DFT results

clean (0001) surface of ruthenium, reaction Ru(chd)(CO)3 → Ru(chd)(CO)2* + CO* (Ru(chd)(CO)3 = tricarbonyl(1,3-cyclohexadiene)ruthenium) at a full inhibitor layer of 3-hexyne (bound by hexyne → C6H9* + ½ H2; 3.2 per nm²), A = 1.57 nm², P = 10 Pa
functional: transition-state theory on optB88-vdW//r2SCAN+rVV10
remark: not checked against measurements; a higher saddle may lie on the way; from a constrained structure, not a true saddle; with estimated vibrations
E_a(from adsorbed state, 250 °C) in the Arrhenius rate law: 1.59 eV
log10[k(250 °C)/s⁻¹] for the adsorbed precursor state reacting: -5.1
log10 of the backward rate constant (s⁻¹) at 250 °C: -0.9
log10 of the reaction probability per surface collision at 250 °C: -18.5

single Li atom on defective monolayer h-BN (free-standing, single B vacancy)
functional: r2SCAN+rVV10
remark: this method missed its lab check
binding strength at the deepest site, measured from the isolated atom (positive if bound): 5.16 eV
E_TS − E_free atom for penetration through the sheet: -3.53 eV
energy at the most stable site relative to bulk Li: -3.54 eV
transition-state energy of through-layer migration, bulk lithium as reference: -1.91 eV
relative energy of the deepest site (zero: adatom on pristine sheet): -5.01 eV
energy at the top of the pass-through path measured from the adatom state on the pristine monolayer: -3.38 eV